We ran r²SCAN molecular dynamics on the recoil ejection of SiCl from the surface of Si(100)-(2×1), with one H on each dimer atom, then modified (H replaced by Cl: 3.4 per nm²) (kick along the outward normal to the group SiCl as a whole, which has 3 Si-Si bonds to the surface and whose Si lies 1.96 Å below the highest atom, 1.18 nm² cell at 0 K, one trajectory after a recoil of 10.13 eV) and found that its maximum atomic displacement in the slab as the SiCl clears the surface is 1.05 Å.

When the recoil ejection of NH2 from the surface of NH2- and NH-containing a-Si3N4 in a rearranged atomic configuration (NH2 launched as a whole with 6.206 eV along the outward normal, its N having 1 bond to surface Si and lying 0.75 Å below the outermost atom, 1.16 nm² surface cell, T = 0 K, single trajectory) is calculated with r²SCAN molecular dynamics (remark: a learned potential made the glass), the maximum atomic displacement in the slab as the NH2 clears the surface is 0.28 Å.